## SiF₃CH₃(ads) on Mo₃Si(110) with Si termination
r²SCAN+rVV10//rev-vdW-DF2 results
remark: the same calculation in rev-vdW-DF2 missed its lab check
adsorption energy, with more negative values meaning stronger binding: -0.38 eV
E_f (vs. CH₄(g), SiH₄(g), HF(g), H₂(g)): -4.50 eV

## otherwise hydrogen-covered silicon (001)-(2×1) surface with SB steps in the nonrebonded configuration, reaction SiH2Cl2(g) → SiHCl2* + H* (dissociative adsorption) at two neighbouring atoms of a step's edge (bare Si and bare Si), A = 4.73 nm² per surface cell
r²SCAN+rVV10 results
Si-Si bond length of the newly formed bond in the product: 2.34 angstrom
new H-Si bond length in the product: 1.50 angstrom

## ALD surface step NH₃* + O* → NH₂* + OH* on Ir(111) with 7.8 nm⁻² of preadsorbed O, in-plane cell area 1.03 nm²
RPBE//rev-vdW-DF2 results
remark: not checked against measurements
ΔE of reaction with adsorbates at infinite separation: 0.68 eV

## adsorbate-free Mo(110), Cl atom (bonded to Si) of intact adsorbed SiCl4, θ = 0.89 nm⁻²
RPBE ΔSCF on r²SCAN+rVV10 geometries results
remark: not checked against measurements; at best metastable, as a reacted form is lower; a charge-transfer final state, so the main line may lie higher
Cl 2p3/2 XPS chemical shift referenced to Cl bonded to Si in the free SiCl₄ molecule after addition of the adsorbate-free surface's work function: -1.50 eV

## MoO2Br2 adsorbed on Si-terminated tetragonal MoSi2(112) precovered with 12.1 O per nm², 1.24 nm² cell
rev-vdW-DF2 results
remark: this method missed its lab check on clean surfaces; the surface itself rearranges; the layer rearranges into a higher form than its reference, and a lower one may exist; it may split as it lands; the layer has a lower arrangement that the search missed; may include a further rebuilding of the surface
adsorption energy, with more negative values meaning stronger binding: -1.56 eV

## monoclinic Ga₂O₃, H–Ca defect pair (Hᵢ–Ca_{Ga}), charge 0, at a 6-fold site of Ga, C1 symmetry, local vibrational mode: the highest of 3, mainly a stretch of O-H
RPBE at r²SCAN's lattice results
remark: rough, as the stretch pulls hard on its neighbours
ω_harm (80-site cell, 1 k-point): 2699 cm^-1

## Ti on Hf's site in a stack of amorphous HfO2 between TiN(001) electrodes with 5.2 more O per nm², 2.6 Å from the electrode's outer plane at interface 1, at a site bonded to 1 N + 7 O, 8.6×10¹³ per cm²
LAK results
remark: one site in one model
Bader electron transfer from the defect to the electrode: -0.03
Bader charge of the Ti atom: 2.36 e

## Al2O3 (R-3c), corundum-type structure, in compression along [10-10], other stresses relaxed
RPBE results
remark: past the first instability in r2SCAN
σ_true (compression positive) at compressive strain ε = 20%: 119.6 GPa
σ_true (compression positive) at compressive strain ε = 22%: 138.2 GPa
σ_true (compression positive) at compressive strain ε = 24%: 159.8 GPa
σ_true (compression positive) at compressive strain ε = 24.5%: 161.4 GPa

## amorphous In-Ga-O with In:Ga = 1:5, O atom (bonded to 3 Ga; 3.49 Å from the defect) at an O vacancy holding two H (charge +2; as one H on metal and a hydroxyl; the missing O was bonded to 3 Ga; nearest metals Ga at 2.0 Å, Ga at 2.2 Å, Ga at 2.6 Å, Ga at 3.2 Å and Ga at 3.4 Å)
HSE06 on r²SCAN geometries results
remark: such values missed their lab check; a learned potential made the glass
¹⁷O C_Q: 6.96 MHz

## tetragonal HfSiO₄ (I4₁/amd, No. 141), F replacing O (F_{O}), charge 0, spin 1/2, about Cs symmetry, nucleus: Si with 3 O at 1.61 to 1.62 Å and 1 Si at 2.66 Å, with the most spin
DD-PBE0 on HSE06 geometries results
remark: this charge is never the stable one; the isotropic part lacks core polarization
²⁹Si isotropic hf coupling (Axx + Ayy + Azz)/3: -804 MHz
b(²⁹Si) (A∥ = a + 2b): -49.6 MHz

## O vacancy near the interface of a Hf₀.₅Zr₀.₅O₂ and SiO₂ bilayer on Si(001), Hf₀.₅Zr₀.₅O₂ outermost, 2.3 Å into the amorphous SiO2 from interface 3, the second interface of SiO2 with Hf0.5Zr0.5O2, at a site bonded to 2 Si
HSE06 hybrid DFT results
remark: one site in one model; includes a wider rearrangement of the stack; not converged with the cell's size; this method missed its lab check; includes rebonding
configuration-coordinate difference ΔQ between the +2 and 0 charge states: 30.8 amu^½ Å

## CCHCHCHCO(ads) → CHCHCHC(ads) + CO(ads) on Rh(111)
r²SCAN+rVV10//rev-vdW-DF2 results
remark: not checked against measurements; the slab's lower magnetic state isn't used
ΔE of reaction with adsorbates at infinite separation: -0.68 eV

## polar orthorhombic (Pca21) Hf0.5Zr0.5O2 with Ta on 3.12% of the cation sites and N on 1.56% of the anion sites, stress-free, one quasi-random Zr16Hf15TaO63N cell
r²SCAN+rVV10 results
effective coordination number (ECN) of O: 3.4
average length of bonds to O: 2.136 angstrom
effective coordination number (ECN) of N: 3.6
average length of bonds to N: 2.102 angstrom

## tetragonal Pd₅ZnP (P4/mmm, No. 123), relaxed using the r2SCAN functional
r²SCAN + SOC + Boltzmann transport with a constant mean free path results
remark: the same calculation in r2SCAN missed its lab check
ordinary low-field Hall coefficient RH for B ∥ a at 295 K (negative for electrons): 3.75 ×10⁻¹⁰ m³/C
low-field ordinary Hall coefficient RH at 295 K for B ∥ c: -0.561 ×10⁻¹⁰ m³/C
direction-averaged ordinary low-field Hall coefficient RH at 295 K (negative for electrons): 2.31 ×10⁻¹⁰ m³/C

## orthorhombic TiSi₂ (Fddd, No. 70), Ti diffusion via vacancies, diffusion of a constituent element, axes in order of increasing length (a < b < c), rich conditions set by equilibrium with the elemental solids or by vacancy formation energies falling to zero, other compounds disregarded
optB86b-vdW on r²SCAN geometries results
remark: the same calculation in r2SCAN missed its lab check; an upper bound; diffusion in real samples may be far faster
Q with thermal equilibrium vacancies (Ti-rich limit): 7.65 eV
Q with thermal equilibrium vacancies (Si-rich limit): 6.00 eV

## free-standing ZrO₂ slab (parent phase: monoclinic P21/c, orientation: (-111), cation layers: 5), surface loading of 4 H₂O for every 44 Å² of each face
r²SCAN+rVV10 results
remark: not checked against measurements
separation of cation layers 1 and 2 (layer 1 outermost, mean of the two faces): 3.159 angstrom
separation of cation layers 2 and 3 (layer 1 outermost, mean of the two faces): 3.168 angstrom

## wurtzite BeO with 8.33% Zn on the cation sublattice, cell and ions relaxed to zero stress, single Be₄₄Zn₄O₄₈ SQS cell
HSE06 hybrid DFT results
remark: not checked against measurements
longitudinal wave velocity along the c axis at constant electric displacement: 11.45 km/s

## *CH₃Cl → *CH₃ + *Cl over Ni(111)
rev-vdW-DF2 results
remark: not checked against measurements
ΔE of reaction with adsorbates at infinite separation: -1.47 eV

## ABC-type thermal ALD of CoSi (A = CoCp(CO)2, B = SiCl₄, C = H₂) on CoSi(100) with Co/Si termination, doses: 10 Pa for 2 s then 100 Pa for 10 s then 100 Pa for 10 s, with 5 s purges
a mean-field microkinetic model on rev-vdW-DF2 (worse than guessing on published processes) results
remark: this model missed its lab check; growth from the precursor alone may be false; the model has no sink for the precursor's carbon, so any that stays limits growth; self-limited growth, off the film's composition
net Co deposition per ALD cycle at 400 °C: 4.2 atoms/nm²
net Si deposition per ALD cycle at 400 °C: 1.8 atoms/nm²

## wurtzite AlN, H–vacancy defect pair (Hᵢ–V_{Al}), charge state -2
r2SCAN meta-GGA results
remark: such values missed their lab check
N 1s EB(defective) − EB(pristine) in the initial-state picture for an atom 1.5 Å from the defect centre: -0.48 eV
initial-state N 1s BE shift vs. the perfect crystal (avg. of 2 atoms, 2.3 Å from defect center): -2.45 eV
N 1s EB(defective) − EB(pristine) in the initial-state picture for an atom 2.4 Å from the defect centre: -2.24 eV
N 1s EB(defective) − EB(pristine) in the initial-state picture for an atom 3.0 Å from the defect centre: -0.94 eV

## Na2In (C2221), r2SCAN structure, axes a < c < b
r²SCAN + Boltzmann transport with a constant mean free path results
remark: this method missed its lab check; its Fermi surface is small, so slight doping could change this greatly
Hall carrier density at 295 K from the absolute value of the average Hall coefficient: 0.0288 ×10²² cm⁻³
295 K Hall mobility per nm of MFP: 7.06 cm2/V·s

## step Ni(CH₃CH(CH₃)NC(CH₃)NC(CH₃)CH₃)* → Ni* + CH₃CH(CH₃)NC(CH₃)NC(CH₃)CH₃* on the Al/Ni-terminated NiAl(110) surface
harmonic transition-state theory on r²SCAN+rVV10//rev-vdW-DF2 results
remark: the same calculation in rev-vdW-DF2 missed its lab check on barriers
lg(k_fwd/s⁻¹) at 200 °C: 4.1
lg(k_fwd/s⁻¹) at 300 °C: 5.6
lg(k_fwd/s⁻¹) at 400 °C: 6.7
common logarithm of the rate constant of the back reaction in s⁻¹ per site, at 300 °C and unit coverages: 9.0

## reaction Ru(PhEt)(chd)* → Ru(cyclo[C(CH2CH2)CHCHCHCHCH])(chd)* + H* on Ru(10-15), PhEt: ethylbenzene, chd: 1,3-cyclohexadiene
harmonic transition-state theory on RPBE//rev-vdW-DF2 results
common logarithm of the reaction probability per molecule striking the surface from the gas at 300 °C: 0.0

## bare W(110), reaction [CHO2]* + MoCl5 → Cl* + [CHO2]MoCl4* at a full inhibitor layer of HCOOH (bound by HCOOH → CHO2* + ½ H2; 7.4 per nm²), less one molecule per cell,, 1.48 nm² cell, gas at 10 Pa
transition-state theory on rev-vdW-DF2//r²SCAN+rVV10 results
remark: not checked against measurements; the product can fall back, so it assumes a further step that takes 1 s; with estimated vibrations
log10 of the net rate per site in s⁻¹ at 250 °C, for this reaction in the absence of competing ones: -2.6
log10 of the net rate per site in s⁻¹ at 400 °C, for this reaction in the absence of competing ones: -4.1
log10 of the net rate per site in s⁻¹ at 550 °C, for this reaction in the absence of competing ones: -6.0